Simulation summary

Crystal	System	Functional	Remark	⟨ε∞⟩
Hf0.5Zr0.5O2, tetragonal, S.G. P42/nmc, cation sites 6.25% Mg and 6.25% W	cell and ions relaxed to zero stress, single Hf14Zr14Mg2W2O64 SQS cell	r2SCAN+rVV10	not checked against measurements; the tetragonal cell is distorted, and is tetragonal only on average	4.88
HfO2, tetragonal, S.G. P42/nmc, cation sites 6.25% Sr and 12.5% Ta	cell and ions relaxed to zero stress, single Hf26Ta4Sr2O64 SQS cell	r2SCAN+rVV10	not checked against measurements; the tetragonal cell is distorted, and is tetragonal only on average	4.84
polar orthorhombic HfO2 (space group Pca2_1) with 6.25% of the cations replaced by Sc and 3.12% of the anions replaced by H	cell and ions relaxed to zero stress, single Hf30Sc2O62H2 SQS cell	r2SCAN+rVV10	not checked against measurements	4.74
monoclinic (P21/c) HfO2 with Y on 6.25% of the cation sites and compensating vacancies on 1.56% of the O sites, with the dopants filling adjacent cation planes in turn, normal to the polar phase's b axis	stress-free, Hf30Y2O63 cell	r2SCAN	not checked against measurements	4.49
polar orthorhombic HfO2 (space group Pca2_1) with 12.5% of the cations replaced by Y and 6.25% by Mo	cell and ions relaxed to zero stress, single Hf26Y4Mo2O64 SQS cell	r2SCAN	not checked against measurements	4.82
polar orthorhombic (Pca21) HfO2 with Si on 6.25% of the cation sites and Ti on 6.25% of the cation sites	stress-free, one quasi-random Hf28Si2Ti2O64 cell	r2SCAN	not checked against measurements; the polar phase is strongly distorted	4.68
Hf0.5Zr0.5O2, tetragonal, S.G. P42/nmc, cation sites 9.38% Al and 9.38% V	cell and ions relaxed to zero stress, single Hf13Zr13Al3V3O64 SQS cell	LDA	not checked against measurements; the tetragonal cell is distorted, and is tetragonal only on average	5.46
monoclinic P21/c ZrO2 co-doped with Sr (3.12%) and Nb (6.25%) on the cation sublattice	cell and ions relaxed to zero stress, single Zr29Nb2SrO64 SQS cell	LDA	not checked against measurements	5.39
t-HfO2 (space group P42/nmc) with 3.12% Mg on cation sites, 1.56% compensating V_O and 1.56% uncompensated V_O, each per O site	cell and ions relaxed to zero stress, single Hf31MgO62 SQS cell	r2SCAN	not checked against measurements; the tetragonal cell is distorted, and is tetragonal only on average; the cell is held, and may deform if free; the atoms moved further after the cell was relaxed, which leaves some stress	4.79
polar orthorhombic Hf0.5Zr0.5O2 (space group Pca2_1) with 12.5% of the cations replaced by Gd and 6.25% of the anions replaced by F	cell and ions relaxed to zero stress, single Hf14Zr14Gd4O60F4 SQS cell	PBEsol	not checked against measurements	5.09
tetragonal (P42/nmc) HfO2 with La on 3.12% of the cation sites and H on 1.56% of the anion sites	stress-free, one quasi-random Hf31LaO63H cell	LDA	not checked against measurements; the cell is held, and may deform if free	5.23
polar orthorhombic HfO2 (space group Pca2_1) with 12.5% of the cations replaced by Sc and 6.25% by Mo	cell and ions relaxed to zero stress, single Hf26Sc4Mo2O64 SQS cell	LDA	not checked against measurements	5.48
polar orthorhombic ZrO2 (space group Pca2_1) with 3.12% of the cations replaced by Ba and 3.12% by Mo	cell and ions relaxed to zero stress, single Zr30BaMoO64 SQS cell	HSE06	not checked against measurements	4.68
Pr-doped polar orthorhombic Hf0.5Zr0.5O2 (Pca2₁) with Pr on 6.25% of cation sites and charge-compensating vacancies on 1.56% of O sites	cell and ions relaxed to zero stress, single Hf15Zr15Pr2O63 SQS cell	r2SCAN	not checked against measurements	4.83
Al/F co-substituted tetragonal Hf0.5Zr0.5O2 of space group P42/nmc, with Al on 6.25% of cation sites and F on 3.12% of anion sites	cell and ions relaxed to zero stress, single Hf15Zr15Al2O62F2 SQS cell	PBEsol	not checked against measurements	5.17
monoclinic P21/c ZrO2 co-doped with Ge (6.25%) and Ti (6.25%) on the cation sublattice	cell and ions relaxed to zero stress, single Zr28Ge2Ti2O64 SQS cell	HSE06	not checked against measurements	4.56
P42/nmc-phase ZrO2 whose cation sites are 12.5% Sc and whose O sites are 3.12% vacant, the vacancies compensating the dopant	+2% biaxial strain relative to the polar phase's (111) plane, lowest-energy orientation for this phase, one Zr28Sc4O62 SQS cell	r2SCAN	not checked against measurements; the tetragonal cell is distorted, and is tetragonal only on average	4.91
Ag-doped polar orthorhombic Hf0.5Zr0.5O2 (Pca2₁) with Ag on 6.25% of cation sites and charge-compensating vacancies on 4.69% of O sites	cell and ions relaxed to zero stress, single Hf15Zr15Ag2O61 SQS cell	r2SCAN	not checked against measurements	4.84
tetragonal (P42/nmc) HfO2 with Al on 3.12% of the cation sites, Y on 3.12% of the cation sites and compensating vacancies on 1.56% of the O sites	stress-free, one quasi-random Hf30AlYO63 cell	PBEsol	not checked against measurements; the tetragonal cell is distorted, and is tetragonal only on average	5.02
ZrO2, tetragonal, S.G. P42/nmc, cation sites 3.12% Ge and 3.12% Ce	cell and ions relaxed to zero stress, single Zr30GeCeO64 SQS cell	LDA	not checked against measurements	5.65
polar orthorhombic (Pca21) Hf0.5Zr0.5O2 with Al on 3.12% of the cation sites, Gd on 3.12% of the cation sites and compensating vacancies on 1.56% of the O sites	stress-free, one quasi-random Hf15Zr15AlGdO63 cell	LDA	not checked against measurements	5.22
polar orthorhombic (Pca21) ZrO2 with Tm on 6.25% of the cation sites and compensating vacancies on 1.56% of the O sites	stress-free, one quasi-random Zr30Tm2O63 cell	r2SCAN	not checked against measurements	4.95
polar orthorhombic HfO2 (space group Pca2_1) with 9.38% of the cations replaced by Y and 9.38% by V	cell and ions relaxed to zero stress, single Hf26Y3V3O64 SQS cell	HSE06	not checked against measurements; the polar phase is strongly distorted	4.48
polar orthorhombic (Pca21) HfO2 with Sc on 12.5% of the cation sites and W on 6.25% of the cation sites	stress-free, one quasi-random Hf26Sc4W2O64 cell	PBEsol	not checked against measurements	5.31